tetragonal Fe₈Ga (space group I4/mmm) was studied in DFT (LDA) (remark: doubtful: it includes the strain energy of another functional's geometry), where its formation energy per atom equals 0.05 eV per atom.